Computed values

r²SCAN gives monoclinic HfO6Si2 (space group C2/c, no. 15) (element: O, face: (1 0 0)) an energy to create one oxygen vacancy on a crystal facet of 5.72 eV.